{"formula": "Ca2In3", "sg": "Fdd2", "xc": "PBEsol", "wavenumber of the lowest-lying optical phonon at the Brillouin zone centre (negative if imaginary) [cm⁻¹]": 46.15}